DFT results

ScZr5Ni6 (Immm) by r2SCAN → mean Bader charge (Sc) 1.50 e, mean Bader charge (Zr) 1.32 e, mean Bader charge (Ni) -1.35 e